First-principles data

r2SCAN+rVV10 gives Sr3Ag2Bi4 in C2/m a distance between the nearest silver and bismuth atoms of 2.90 Å, a distance between the nearest strontium and silver atoms of 3.30 Å and a distance between the nearest strontium and bismuth atoms of 3.41 Å.

r2SCAN+rVV10 gives As2Te5 in C2/m a 5p-projected electron count per Te site in the occupied bands of 4.0 and a DOS-weighted average of E − EF over occupied Te 5p states of -2.94 eV.

r2SCAN+rVV10 predicts that HgRe2O8 in P-3 has a ⟨q_Bader⟩(Hg) of 1.33 e, a ⟨q_Bader⟩(Re) of 2.94 e and a ⟨q_Bader⟩(O) of -0.90 e.

DFT (r2SCAN) predicts that Zr5FeRu4 in P4/mmm has a stiffness coefficient c11 of 344 GPa, a stiffness coefficient c12 of 97.4 GPa, a stiffness coefficient c13 of 98.2 GPa, a stiffness coefficient c33 of 335 GPa, a stiffness coefficient c44 of 62.7 GPa and a stiffness coefficient c66 of 64.3 GPa.

r2SCAN+U gives MnFeF4 in Pnc2 an electron effective mass mn* (density of states) of 0.53 m0, a conduction-band effective DOS at 300 K of 9.6e+18 cm^-3, an E(next same-spin CB) − E(lowest CB) of 0.54 eV, a hole effective mass mh* of 27 m0, an effective hole mass for density of states calculations of 22 m0 and an effective density of states in the valence band at 300 K of 2.6e+21 cm^-3.

r2SCAN+rVV10 predicts that Cs3Mg2Br7 in I4/mmm has a zz component of the Mg electric-field-gradient tensor in its principal axis system of -0.35 ×10²¹ V/m², a η of the EFG at Mg of 0.00, a magnitude of the Mg quadrupole coupling constant of 1.69 MHz and a highest-frequency Mg NQR line of 0.506 MHz.

DFT (r2SCAN) predicts that CaMgGa in Pnma has a volume of 24.4 Å^3/atom.

hybrid DFT (HSE06) gives NiSb3(PO4)6 in R3 a largest unsigned sphere-projected magnetic moment among nickel sites of 2.26 μB.